First-principles data

* Y<sub>2</sub>Pt (Pnma, No. 62): r²SCAN density 8.20 g/cm³, energy above competing phases -18 meV/atom, cohesive energy 5.64 eV/atom, states at Fermi level 0.93 per eV per atom
* Pd<sub>5</sub>AgSe (P4/mmm, No. 123): r2SCAN+rVV10 density 10.69 g/cm³, energy above competing phases 9 meV/atom, cohesive energy 4.15 eV/atom, states at Fermi level 0.39 per eV per atom
* La<sub>2</sub>CF (R-3m, No. 166): r²SCAN density 6.54 g/cm³, energy above competing phases 3 meV/atom, cohesive energy 5.76 eV/atom, states at Fermi level 0.37 per eV per atom
* LiPdCu4 (P4/mmm): r²SCAN density 8.44 g/cm³, energy above competing phases 5 meV/atom, cohesive energy 3.68 eV/atom, states at Fermi level 0.27 per eV per atom
* Zr(SCN)2S (C2/m): r2SCAN+rVV10 density 2.31 g/cm³, energy above competing phases 355 meV/atom, cohesive energy 5.40 eV/atom
* lutetium chloride (LuCl<sub>3</sub>) (Cmcm, No. 63): r2SCAN+rVV10 density 5.11 g/cm³, energy above competing phases 21 meV/atom, cohesive energy 4.73 eV/atom; vs experimental value: LuCl3 (C2/m): density = 3.98 g/cm³
* K2PtP2 (Cmcm): r2SCAN+rVV10 density 4.33 g/cm³, cohesive energy 3.64 eV/atom
* LiCdGa (Pnma, No. 62): GGA-PBEsol density 6.10 g/cm³, states at Fermi level 0.19 per eV per atom